Calculated properties

Yb4S3O (Pm-3m) / revTPSS (remark: doubtful: the cell and its end members may not have kept one structure) / excess enthalpy over a mechanical mixture of Fm-3m YbO and Fm-3m YbS 228.5 meV/atom